Simulation summary

O vacancy near the a-Al₂O₃/SnO(001) interface, interface 2, 7.6 Å into SnO, 4×Sn coordination
functional: TASK
remark: one site in one model; shallow levels aren't counted
defect charge q stable over the whole SnO bandgap: 0.00 e